Computed values

According to HSE06, interstitial O near the interface of amorphous La2O3 on amorphous SiO2 (3.2 Å into the amorphous La2O3 from interface 1, bonded to 4 La + 1 O at charge +2, bonded to 4 La at charge -2) (remark: one site in one model; shallow levels aren't counted; includes a wider rearrangement of the stack; the defect moves or rebonds away from this site; its depth differs with its charge) has a stable charge with the Fermi level at the VBM of amorphous La2O3 of 2 e and a stable charge with the Fermi level at the CBM of amorphous La2O3 of -2 e.